| crystal | space group | functional | result |
|---|---|---|---|
| Ba2 I2 O2 Pd1 | I4/mmm, tetragonal | r2SCAN+rVV10 | mass density 6.13 g/cm³; energy of cohesion 4.42 eV per atom; total DOS at the Fermi energy 0.418 per eV per atom |
| Ba1 Li2 O4 Si1 | I-42m, tetragonal | DFT (r2SCAN) | calculated band gap 5.38 eV |
| La2MnH6 | Fm-3m | DFT (r2SCAN) | net magnetization 0.06 μB per atom |
| Br2 K4 Se1 | R-3m, rhombohedral | r2SCAN+rVV10 | mass density 2.30 g/cm³; energy relative to the most stable decomposition products 83 meV per atom; energy of cohesion 2.94 eV per atom |